DFT results

Compound	Case	Method	Remark	¹⁷O NMR quadrupolar coupling parameter C_Q [MHz]
am-InGaZnO4	O atom (bonded to 1 In, 1 Ga and 1 Zn; to 1 In, 1 Ga and 2 Zn without the defect; 2.39 Å from the defect) at an O vacancy (charge +2; the missing O was bonded to 3 In and 1 Ga; nearest metals In at 2.2 Å, Ga at 2.2 Å, In at 2.4 Å, In at 2.9 Å and Zn at 3.5 Å)	LAK on r2SCAN geometries	such values missed their lab check; a learned potential made the glass	4.91